Simulation summary

Within N12, NpBr3 (space group No. 176) is found to have a largest atomic spin magnetic moment of 3.959 Bohr magnetons.
Mo substituting for Ti in LiNbO3-type ZnTiO3 (space group R3c) (1 in 8) was studied in DFT (PBEsol) (remark: doubtful: two programs disagree under PBEsol), where its largest atomic spin magnetic moment equals 1.342 Bohr magnetons.
The (10-10) surface of MnPtF6 (space group R-3) (4.5 Å film) was studied in r2SCAN meta-GGA (remark: not the ground state), where its largest atomic spin magnetic moment equals 3.269 Bohr magnetons.
K3Ni2F7 (space group No. 139) was studied in LDA+U (remark: not the ground state), where its largest atomic spin magnetic moment equals 1.802 Bohr magnetons.